Calculated properties

crystal	method	remark	result
Mo(110) with adsorbed MoO(CH$_3$)Cl$_2$	r²SCAN+rVV10//rev-vdW-DF2	the same calculation in rev-vdW-DF2 missed its lab check; a bond is so stretched that an adsorbate may be little more than its pieces; some starts fell apart, so it may be short-lived	formation energy referenced to solid Mo and gas-phase CH$_4$, HCl, H$_2$O and H$_2$ -4.12 eV
adsorbed C$_6$H$_6$ on Si-terminated C54-TiSi$_2$(111)	rev-vdW-DF2	-	C–C bond length in the adsorbate 1.40 Å